With PET-MAD-S 1.6 (machine-learned potential), we obtain for In₂S₃ (R3̄c, No. 167) (+1.8% shear strain between [11-20] and [1-100]) an energy relative to the unstrained structure of 0.572 meV per atom and a stress in shear of 0.476 GPa.
Calculations on BaLi₄Sb₂ (R3̄m, No. 166) (+6.75% shear strain between [0001] and [11-20]) with TASK yield a strong-absorption onset (α = 10 μm⁻¹) of 2.620 eV, a R at 589 nm of 23.61 %, a refractive index at a wavelength of 589 nm of 2.890, a k at 589 nm of 0.000, a refractive index at a wavelength of 193 nm of 1.518 and a k at 193 nm of 2.171.
With LDA, we obtain for AlFe₅Ga₂ (I4/mmm, No. 139) (spins ferromagnetic) a total magnetic moment per atom of 0.91 μB per atom.
With r²SCAN, we obtain for Ba₃Pb₂Si₂ (Immm, No. 71) a N(E) within ~0.2 eV of E_F of 0.640 states/eV per atom.
With r²SCAN, we obtain for a 2D slab of AmBrO (remark: doubtful) a lowest zone-centre optic mode frequency (negative when imaginary) of 63.51 cm-1.
With LDA, we obtain for AlLiSe₄Zn₂ (I4̄, No. 82) an average volume per atom of 21.7 Å3/atom.
Calculations on CuRu₄ (Immm, No. 71) with PET-OMat-S (machine-learned potential) yield an average volume per atom of 13.5 Å3/atom.
With rVV10, we obtain for C₁₂H₁₂Br₂Cl₂AuN₂ (P1̄, No. 2) (remark: doubtful: the cells may be in different spin or electronic states, so their differences needn't come from the stated change) a theoretical band gap E_g of 0.00 eV.